Computed values

PBE+D3 run on CuAu-ordered Ga2SbAs finished: ΔE_mix vs. F-43m GaSb and F-43m GaAs = 29.55 meV atom⁻¹